DFT results

Q: What does r2SCAN+rVV10//rev-vdW-DF2 give for atomic bromine overlayer on the molybdenum (111) surface (surface cell area 1.2 nm²)?
A: The adsorbate formation energy averaged over the layer, 0.8 nm⁻², with the chemical potential set by Br2(g) is -3.14 eV, the adsorbate formation energy averaged over the layer, 5.0 nm⁻², with the chemical potential set by Br2(g) is -3.26 eV, the adsorbate formation energy averaged over the layer, 5.8 nm⁻², with the chemical potential set by Br2(g) is -3.27 eV, the adsorbate formation energy averaged over the layer, 6.7 nm⁻², with the chemical potential set by Br2(g) is -3.15 eV, the adsorbate formation energy averaged over the layer, 7.5 nm⁻², with the chemical potential set by Br2(g) is -2.99 eV and the adsorbate formation energy averaged over the layer, 9.2 nm⁻², with the chemical potential set by Br2(g) is -2.57 eV.

Q: What does optB88-vdW//rev-vdW-DF2 give for the ruthenium (0001) surface with adsorbed SiCl (surface cell area 1.02 nm²)?
A: The E_f/adsorbate (mean) at 10.8 per nm², gas references SiH4, HCl and H2 is -2.06 eV.

Q: What does optB88-vdW//rev-vdW-DF2 give for an adlayer of Cp on Ni/Si-terminated NiSi(010) (axes b < a < c) (surface cell area 1.16 nm²) (remark: not checked against measurements)?
A: The average formation energy per adsorbate with respect to CH4 and H2 gases, 0.9 adsorbates/nm² is 4.25 eV, the average formation energy per adsorbate with respect to CH4 and H2 gases, 1.7 adsorbates/nm² is 4.41 eV, the average formation energy per adsorbate with respect to CH4 and H2 gases, 2.6 adsorbates/nm² is 4.53 eV and the average formation energy per adsorbate with respect to CH4 and H2 gases, 3.5 adsorbates/nm² is 4.77 eV.

Q: What does optB88-vdW//rev-vdW-DF2 give for the iridium (211) surface with adsorbed NH2 (surface cell area 1.09 nm²)?
A: The average formation energy per adsorbate with respect to NH3 and H2 gases, 0.9 adsorbates/nm² is -1.29 eV, the average formation energy per adsorbate with respect to NH3 and H2 gases, 3.7 adsorbates/nm² is -1.03 eV, the average formation energy per adsorbate with respect to NH3 and H2 gases, 5.5 adsorbates/nm² is -0.82 eV, the average formation energy per adsorbate with respect to NH3 and H2 gases, 7.3 adsorbates/nm² is -0.61 eV, the average formation energy per adsorbate with respect to NH3 and H2 gases, 9.1 adsorbates/nm² is -0.47 eV and the average formation energy per adsorbate with respect to NH3 and H2 gases, 11.0 adsorbates/nm² is -0.37 eV.

Task: estimate the RPBE//rev-vdW-DF2 result for the Si/Ti-terminated (131) surface of C54-type TiSi2 with an adsorbed SiH3 layer (lattice constants a < b < c) (surface cell area 1.11 nm²) (remark: not checked against measurements; at best metastable in rev-vdW-DF2).
Answer: average formation energy per adsorbate with respect to SiH4 and H2 gases, 7.2 adsorbates/nm² -0.01 eV